Crystal & Symmetry & Case & Functional & Remark & Result \\
\hline
silicon (Si) & - & gold on a lattice site adjacent to selenium on a lattice site, net spin 1 μB at charge 0 and 0 μB at charge -1 & DFT-r2SCAN & such energies were too low in their lab check & vertical photoionization energy for electron emission from charge state -1 0.12 eV; E$_{em}$^vert (h⁺ capture, initial q = -1) 0.66 eV \\
hexagonal lanthana & - & silicon-for-lanthanum substitution, net spin 0 μB at charge +1 and 1 μB at charge 0 & HISS & one charge is never the lowest (negative U); depends on the cell's size; such values missed their lab check & vertical photoionization energy for electron emission from charge state 0 1.64 eV \\
zinc-blende ZnS & - & vacant sulfur site, net spin 0 μB at charge 0 and 1 μB at charge -1 & DFT-HSE06 & such energies were too low in their lab check & vertical photoionization energy for electron emission from charge state -1 1.06 eV; E$_{em}$^vert (h⁺ capture, initial q = -1) 2.31 eV \\
Si2N2O & Cmc21 & O on N's site, net spin 0 μB at charge +1 and 1 μB at charge 0 & DFT-HSE06 & one charge is never the lowest (negative U); such energies were too low in their lab check & vertical photoionization energy for electron emission from charge state 0 4.93 eV; E$_{em}$^vert (h⁺ capture, initial q = 0) 1.66 eV \\
α-aluminum oxide & - & tellurium-for-oxygen substitution, net spin 0 μB at charge 0 and 1 μB at charge -1 & HISS & one charge is never the lowest (negative U); such values missed their lab check & vertical photoionization energy for electron emission from charge state -1 3.50 eV; E$_{em}$^vert (h⁺ capture, initial q = -1) 5.94 eV \\
anatase titanium dioxide & - & zinc-for-titanium substitution, net spin 1 μB at charge +1 and 0 μB at charge 0 & DFT-r2SCAN & the same atoms are lower as another defect; the host also self-traps holes; such energies were too low in their lab check & E$_{abs}$ for hole photoemission to the valence band from q = +1 (vertical) 1.41 eV \\
ferroelectric orthorhombic hafnia & - & carbon-for-oxygen substitution, on the O site with 4 Hf neighbours at a mean 2.18 Å, net spin 0 μB at charge +4 and 1 μB at charge +3, in a metastable form at charge +3 & DFT-HSE06 & it has rearranged away from the named sites; such energies were too low in their lab check & vertical photoionization energy for electron emission from charge state +3 3.10 eV; E$_{em}$^vert (h⁺ capture, initial q = +3) 2.98 eV \\
zinc oxide (ZnO) & - & silver-for-zinc substitution adjacent to a vacant oxygen site, net spin 0 μB at charge +1 and 1 μB at charge 0 & HISS & one charge is never the lowest (negative U); such values missed their lab check & vertical photoionization energy for electron emission from charge state 0 2.27 eV; E$_{em}$^vert (h⁺ capture, initial q = 0) 1.19 eV \\
β-gallium(III) oxide & - & rhenium-for-gallium substitution, on the Ga site with 4 O neighbours at a mean 1.84 Å, net spin 0 μB at charge +4 and 1 μB at charge +3, in a metastable form at charge +3 & DFT-r2SCAN & the host also self-traps holes; such energies were too low in their lab check & E$_{abs}$ for hole photoemission to the valence band from q = +4 (vertical) 1.81 eV \\
wurtzite AlN & P63mc & interstitial Al, net spin 1 μB at charge 0 and 0 μB at charge -1, in a metastable form at charge -1 & DD-r2SCAN & such values missed their lab check & vertical photoionization energy for electron emission from charge state -1 1.61 eV; E$_{em}$^vert (h⁺ capture, initial q = -1) 5.03 eV \\
c-indium(III) oxide & - & gallium-for-indium substitution adjacent to a vacant indium site, on the In site with 6 O neighbours at a mean 2.19 Å and the In site with 6 O neighbours at a mean 2.19 Å, net spin 1 μB at charge 0 and 0 μB at charge -1 & HISS & such values missed their lab check & vertical photoionization energy for electron emission from charge state -1 2.45 eV \\
cubic yttria & Ia-3, no. 206 & zinc-for-yttrium substitution, on the Y site with 6 O neighbours at a mean 2.28 Å, net spin 3 μB at charge +2 and 2 μB at charge +1, in a metastable form at charge +1 & HISS & the same atoms are lower as another defect; the spin is unsure; the host also self-traps holes; such values missed their lab check & E$_{abs}$ for hole photoemission to the valence band from q = +2 (vertical) 2.45 eV \\